Computed values

- rhombohedral WSn₂MgO₆ (space group R3, rhombohedral): r2SCAN with independent particles and HSE06's gap, where absorption reaches 1 per μm (remark: by direct transitions alone, 0.74 eV above the indirect gap) photon energy at which the absorption coefficient reaches 1 μm⁻¹ 2.76 eV
- ScIn2Cl4F (space group P4/mmm): r2SCAN+rVV10 with independent particles and HSE06's gap, where absorption reaches 1 per μm photon energy at which the absorption coefficient reaches 1 μm⁻¹ 2.68 eV
- NbOBr2 (space group C2), gap: HSE06, wavelength: 589, thickness: 500: r2SCAN+rVV10 with independent particles and HSE06's gap, where absorption reaches 1 per μm (remark: by direct transitions alone, 0.33 eV above the indirect gap) photon energy at which the absorption coefficient reaches 1 μm⁻¹ 2.11 eV
- tetragonal WOBr₄ (space group I4, tetragonal): r2SCAN+D4 with independent particles and r2SCAN+D4's gap, where absorption reaches 1 per μm photon energy at which the absorption coefficient reaches 1 μm⁻¹ 1.34 eV